Simulation summary

[PET-MAD-S 1.6 (machine-learned potential)] Na2Li2TaNb3Te8 (Cm): volume = 24 Å³ per atom